compound; case; functional; remark; result
bare W(110) slab; "reaction MoF6 → MoF6* (between the inhibitors) at a full inhibitor layer of ethanol (bound by EtOH → C2H5O* + ½ H2; 6.7 per nm²), 1.48 nm² surface unit cell"; r2SCAN+rVV10; "not checked against measurements; the adsorbed precursor is ionized, so this holds only at about one per cell; the top may be a constrained point on the way into the layer"; activation barrier relative to the adsorbed state 0.66 eV
amorphous HfO₂ with 6.7 × 10¹⁴ F atoms/cm²; reaction MoCl5 → MoCl4* + Cl*, 1.19 nm² surface unit cell; ωB97M-V//r2SCAN+rVV10; "r2SCAN+rVV10 missed its lab check on barriers; a lower path may exist; one patch of a glass that a learned potential made; the slab has a lower form"; transition-state energy relative to the separated reactants -1.93 eV
bare Ru(0001) slab; "reaction Ru(acac)2(CO)2 → Ru(acac)(CO)2* + acac* (Ru(acac)2(CO)2 = bis(acetylacetonato)dicarbonylruthenium) at a full inhibitor layer of acetic acid (bound by AcOH → C2H3O2* + ½ H2; 7.6 per nm²), less one molecule per cell,, 1.57 nm² surface unit cell"; r2SCAN+rVV10; "not checked against measurements; a surface atom is drawn up, over an unknown barrier; from a constrained structure, not a true saddle; its electronic state is in doubt"; "transition-state energy relative to the separated reactants 5.01 eV; activation barrier relative to the adsorbed state 5.96 eV; E_TS(inhibited) − E_TS(uninhibited), each at its best site 8.51 eV"
pristine TiN(100); "reaction [C4H9S]* + NiCp2 → C5H5* + [C4H9S]Ni(C5H5) (NiCp2 = bis(cyclopentadienyl)nickel) at a full inhibitor layer of butanethiol (bound by BuSH → C4H9S* + ½ H2; 5.6 per nm²), less one molecule per cell,, lateral cell area 1.78 nm², under 10 Pa of gas"; transition-state theory on r2SCAN+rVV10; "not checked against measurements; from a constrained structure, not a true saddle; the reference layer relaxed to a lower form; with estimated vibrations"; "Arrhenius activation energy referenced to the adsorbed state at 250 °C 4.22 eV; log10 of the pre-exponential factor for the reaction from the adsorbed state in s⁻¹ at 250 °C 12.9; common logarithm of the forward reaction rate coefficient (per second, from the adsorbed state) at 250 °C -27.7; log10 of the reactive uptake coefficient at 250 °C -40.8"
amorphous SiO₂ film surface with an areal OH density of 4.1/nm²; "reaction AlH3(NMe3) → AlH3* + NMe3 (AlH3(NMe3) = trihydrido(trimethylamine)aluminium) at a full inhibitor layer of (dimethylamino)trimethylsilane (bound by SiMe3(NMe2) + H* → SiC3H9* + C2H7N; 2.8 per nm²), 1.45 nm² surface unit cell"; optB88-vdW//r2SCAN+rVV10; "not checked against measurements; from a constrained structure, not a true saddle; one patch of a glass that a learned potential made; the products lie above the transition state; the slab has a lower form"; "transition-state energy relative to the separated reactants -0.07 eV; E_TS(inhibited) − E_TS(uninhibited), each at its best site 0.44 eV"
bare Cu(111) slab; "reaction HfCp(NMe2)3 → C11H22HfN3* + H* (by C-H scission; HfCp(NMe2)3 = (cyclopentadienyl)tris(dimethylamido)hafnium) at a full inhibitor layer of isopropanol (bound by iPrOH → C3H7O* + ½ H2; 3.4 per nm²), lateral cell area 1.48 nm², under 10 Pa of gas"; transition-state theory on r2SCAN+rVV10; "not checked against measurements; a product has no bond to the surface, and might desorb; assumes that the H is carried off; the inhibitors move aside, over an unknown barrier; with estimated vibrations"; "log10 of the net rate per site in s⁻¹ at 150 °C, for this reaction in the absence of competing ones -7.7; log10 of the net rate per site in s⁻¹ at 250 °C, for this reaction in the absence of competing ones -6.7; log10 of the net rate per site in s⁻¹ at 350 °C, for this reaction in the absence of competing ones -6.0"
amorphous MoO3 with 4.1 OH per nm² (a model of molybdenum's native oxide); "reaction O-[C4H12NSi]* + HfCl4 → O-HfCl3* + [C4H12NSi]Cl at a full inhibitor layer of bis(dimethylamino)dimethylsilane (bound by SiMe2(NMe2)2 + H* → SiC4H12N* + C2H7N; 2.0 per nm²), 1.46 nm² cell, gas at 10 Pa"; transition-state theory on r2SCAN+rVV10; "not checked against measurements; an unconfirmed saddle; one patch of a glass that a learned potential made; with estimated vibrations"; "log10 of the net rate per site in s⁻¹ at 150 °C, for this reaction in the absence of competing ones -1.6; log10 of the net rate per site in s⁻¹ at 250 °C, for this reaction in the absence of competing ones -1.2; log10 of the net rate per site in s⁻¹ at 350 °C, for this reaction in the absence of competing ones -1.1"
p(2×2) asymmetric-dimer structure of clean Si₀.₅Ge₀.₅(100); reaction Si3H8 → Si2H5* + SiH3*, lateral cell area 1.22 nm², under 10 Pa of gas; transition-state theory on optB88-vdW//r2SCAN+rVV10; "r2SCAN+rVV10 missed its lab check on sticking probabilities; a lower path may exist; one random arrangement of the alloy; with estimated vibrations"; common logarithm of the forward reaction rate coefficient (per second, from the adsorbed state) at 250 °C 4.9
clean, unfunctionalized surface of amorphous Al₂O₃; "bis(ethylcyclopentadienyl)ruthenium adsorbed on a full inhibitor layer of aniline (bound by aniline → C6H6N* + H*; 2.7 per nm²), less one molecule per cell,, 1.11 nm² surface unit cell"; ωB97M-V//r2SCAN+rVV10; "not checked against measurements; crowded by its periodic images; one patch of a glass that a learned potential made"; molecular adsorption energy (negative if bound) -1.53 eV